Simulation summary

1. ZrInSn2 [P4/mmm]: DFT-PBEsol DOS within ~0.2 eV of EF 0.526 states/eV per atom, Fermi-surface average of vF 5.479 10⁵ m/s, shear modulus (VRH average) 33.37 GPa, isotropic Young's modulus in the Voigt–Reuss–Hill (VRH) scheme 87.88 GPa, C11 110.7 GPa, C12 69.24 GPa
2. TiNiCuAl, film, in (110) orientation,, about 8 Å thick: hybrid DFT (HSE06) DOS within ~0.2 eV of EF 0.362 states/eV per atom
3. Sr2Ni3(100) surface [#71], 6.3 Å film: DFT-PBEsol DOS within ~0.2 eV of EF 1.202 states/eV per atom
4. Y6In2C [Fm-3m], (111) surface, 22.4 Å film: DFT-PBEsol DOS within ~0.2 eV of EF 0.747 states/eV per atom
5. Sc3IrGa2Al3, film, in (10-10) orientation,, about 12 Å thick (on the ordered crystal's own axes), with In for the outermost Ga: DFT (LDA) DOS within ~0.2 eV of EF 0.775 states/eV per atom
6. NbV5 [#164]: SOGGA DOS within ~0.2 eV of EF 1.623 states/eV per atom
7. CoCuSn4(11-20) surface [#166], 4.4 Å film: DFT (r2SCAN) DOS within ~0.2 eV of EF 0.682 states/eV per atom
8. Zr2PdSi2(100) surface [#71], 3.8 Å film: hybrid DFT (HSE06) DOS within ~0.2 eV of EF 0.718 states/eV per atom